Q: What does ωB97M-V//ωB97X-D3(BJ) give for the gas-phase dissociative ionization e⁻ + HfCl3(StBu) → HfCl2(StBu)⁺ (rearranged) + Cl + 2 e⁻ (remark: not checked against measurements)?
A: The 0 K thermochemical threshold energy is 11.68 eV.

Q: What does B2GP-PLYP-D3(BJ)//ωB97X-D3(BJ) give for the gas-phase ion-pair formation e⁻ + Zr(OMe)4(OH2) → Zr(OMe)4⁻ + H2O⁺ + e⁻ (remark: not checked against measurements)?
A: The 0 K thermochemical threshold energy is 13.48 eV.

Task: estimate the B2GP-PLYP-D3(BJ)//ωB97X-D3(BJ) result for the gas-phase dissociative electron attachment e⁻ + BMe2Cl → BMeCl + CH3⁻ (remark: not checked against measurements).
Answer: 0 K thermochemical threshold energy 4.44 eV

Task: estimate the B2GP-PLYP-D3(BJ)//ωB97X-D3(BJ) result for dissociative electron attachment to gas-phase CHF2Cl yielding H⁻ and CF2Cl (remark: not checked against measurements).
Answer: 0 K thermochemical threshold energy 3.70 eV

Task: estimate the B2GP-PLYP-D3(BJ)//ωB97X-D3(BJ) result for the gas-phase dissociative electron attachment e⁻ + RhI(CO)3 → Rh(CO)3⁻ + I (remark: not checked against measurements).
Answer: 0 K thermochemical threshold energy 0.05 eV

Task: estimate the r2SCAN-D4//ωB97X-D3(BJ) result for the gas-phase dissociative ionization e⁻ + Rh(Me-amd)(C2H4) → Rh(Me-amd) + C2H4⁺ + 2 e⁻ (Me-amd: N,N'-dimethylacetamidinato) (remark: not checked against measurements; a ground state's spin is unsure).
Answer: 0 K thermochemical threshold energy 12.43 eV

Task: estimate the ωB97M-V//ωB97X-D3(BJ) result for the gas-phase ion-pair formation e⁻ + Y(OMe) → Y⁺ + OCH3⁻ + e⁻ (remark: not checked against measurements; a ground state's spin is unsure; spin-contaminated).
Answer: 0 K thermochemical threshold energy 9.77 eV

Task: estimate the PBE0-D3(BJ)//ωB97X-D3(BJ) result for dissociative electron ionisation of an isolated NiClBr molecule into NiBr⁺, atomic chlorine and 2 outgoing electrons (remark: not checked against measurements; a ground state's spin is unsure).
Answer: 0 K thermochemical threshold energy 12.64 eV